Calculated properties

At the DFT-HSE06 level, the complex of H with a Ge dangling bond (three Ge neighbors) in the vicinity of the Ge(001)/GeO2 interface (1.4 Å on the germanium side of interface no. 2) (remark: one site in one model; a lower structure may be missing; not checked against measurements) shows an Eb (positive if bound) vs. H_i at a depth of 6.3 Å in Ge, at EF = Ev(Ge) of 1.81 eV, a binding energy with respect to the hydrogen interstitial 6.3 Å deep in the germanium (positive when bound) for a Fermi level in the middle of the germanium band gap of 1.93 eV and a binding energy with respect to the hydrogen interstitial 6.3 Å deep in the germanium (positive when bound) for a Fermi level at the germanium conduction band edge of 1.27 eV.